zinc-blende GaAs (F-43m, No. 216), tellurium–arsenic complex (TeAs–AsGa), charge 0, spin 1/2, about C3v symmetry; PBEsol on HSE06 geometries; net unpaired spin on all arsenic atoms combined: 0.72 electrons; net unpaired spin on all gallium atoms combined: 0.26 electrons; net unpaired spin on all tellurium atoms combined: 0.02 electrons